GGA-PBEsol gives WTaC [No. 156] an average volume per atom of 13 Å³/atom.
PBE+D3(BJ) predicts that Pd3Bi2AlI2 [I-4m2] has an average volume per atom of 25 Å³/atom.
GGA-PBEsol gives NiPt2RuGe4 [No. 6] (-3% uniaxial strain along [010]) an average volume per atom of 15 Å³/atom.
GFN1-xTB (tight binding) predicts that Ni3CoSi4 [No. 6] has an average volume per atom of 13 Å³/atom.
GGA-PBEsol gives NiPd3Ge4 [No. 6] (at 5 GPa) an average volume per atom of 15 Å³/atom.
LDA gives SnSi2O6 [No. 21] an average volume per atom of 16 Å³/atom.
rev-vdW-DF2 predicts that HfSiC2 [No. 25] has an average volume per atom of 12 Å³/atom.
PBE+U gives SrSb2V2O9 [No. 41] an average volume per atom of 15 Å³/atom.
MACE-MPA-0 (machine-learned potential) gives CuNi2 [No. 139] (+2% biaxial strain in the (001) plane) an average volume per atom of 11 Å³/atom.
r²SCAN predicts that MoNb3O8 [No. 65] (-3% biaxial strain in the (100) plane) has an average volume per atom of 11 Å³/atom.
r²SCAN gives ordered PbS0.2Te0.8 [No. 139] (+1.5% biaxial strain in the (001) plane) an average volume per atom of 34 Å³/atom.
SevenNet-l3i5+D3(BJ) (machine-learned potential) predicts that černýite (CCdTS) has an average volume per atom of 21 Å³/atom.